Computed values

[DFT (r2SCAN)] YNi2Al (space group R-3m): yttrium 4d density of states at the Fermi energy per eV per yttrium atom = 0.62, nickel 3d density of states at the Fermi energy per eV per nickel atom = 0.43, aluminum 3p density of states at the Fermi energy per eV per aluminum atom = 0.54
[DFT (r2SCAN)] SrPdIn₂ (space group Cmcm, No. 63): minimum palladium–indium bond distance d_min = 2.79 Å, minimum strontium–palladium bond distance d_min = 3.07 Å
[r2SCAN+rVV10] HfTeS (space group C2/m): calculated electronic band gap = 0.00 eV
[DFT (r2SCAN)] Ta4Cr2Ge3C3 (space group C2/c): mean Bader basin volume V_Bader of Ta = 12.8 Å³, mean Bader basin volume V_Bader of Cr = 9.7 Å³, mean Bader basin volume V_Bader of Ge = 18.8 Å³, mean Bader basin volume V_Bader of C = 11.2 Å³